First-principles data

Formula; Space group; System; Method; Calculated band gap [eV]; lab value
chalcopyrite LiGaTe2; I-42d, #122; at the r2SCAN+rVV10 geometry; r2SCANh; 2.56; band gap = 2.41 eV (chalcopyrite, single crystal, 298 K)